Simulation summary

| Formula | Symmetry | Case | Functional | Result |
|---|---|---|---|---|
| Mn2Os3C | P-6m2 | - | a learned potential, on a structure that the potential relaxed and DFT didn't | volume by a learned potential, on a structure that it relaxed and DFT didn't 11.50 Å³ per atom; formation energy by a learned potential, on a structure that it relaxed and DFT didn't 0.038 eV per atom; energy above rivals by a learned potential, on a structure that it relaxed and DFT didn't 65 meV per atom |
| Zn2W3O8 | R-3m | - | r2SCAN+U | share of the heat-carrying phonons' scattering that is by four-phonon collisions at 300 K by the Boltzmann equation in r2SCAN+U 4.2 % |
| TbYSe2 | R-3m | (10-14) surface | r2SCAN | work function 2.7 eV |
| ordered Sn0.5Ge0.5Te | R3m | temperature: 300, bands: hse06, carriers: holes, doping: 19 | strained cells' stresses (r2SCAN+rVV10) | longitudinal modulus, as AMSET was given it 68 GPa |
| ZnPbP8 | Cmcm | - | r2SCAN | density 3.23 g/cm³; energy above competing phases 119 meV/atom; cohesive energy 3.16 eV/atom |
| TlBO2 | R-3c | - | r2SCAN | bulk modulus 31 GPa |
| NiPdS3 | P-1 | - | r2SCAN+rVV10 | calculated band gap 0.0 eV |
| LaNiAl2 | Cmmm | - | PBEsol | formation energy -0.5 eV/atom |